DFT results

formula & functional & nearest-neighbour distance to Ag at the foot of the step [angstrom] & Bader atomic charge at the step foot [e] & magnitude of the Hirshfeld-partitioned spin moment at the step foot [μ_B] \\
\hline
a single Fe adatom at an A step (with a square microfacet) of Ag(111) & r2SCAN+rVV10 & 2.60 & 0.41 & 3.36 \\